Computed values

With r2SCAN, we obtain for an O atom (bonded to 4 In; 3.80 Å from the defect) at an O vacancy holding one H (charge -1; as H on metal; the missing O was bonded to 4 In; nearest metals In at 1.7 Å, In at 2.3 Å, In at 2.4 Å, In at 2.7 Å and In at 3.2 Å) in amorphous In-Ga oxide (In:Ga = 3:1) (remark: not checked against measurements; a learned potential made the glass; it may ionize in a larger cell; metals trap two of the electrons, and in HSE06 such forms are almost never as stable as charge +1; without the cell's charged background, about 0.2 eV higher per unit of positive charge; with the core hole its sign may differ) an initial-state contribution to the O 1s binding energy shift from the average over O atoms in the defect-free film of 0.10 eV and a change in the atom's initial-state O 1s binding energy on introducing the defect of 0.05 eV.